SevenNet-0 (machine-learned potential) gives WMn [No. 221] a mixing energy relative to W and Mn in the Im-3m structure of -105.3 meV atom⁻¹.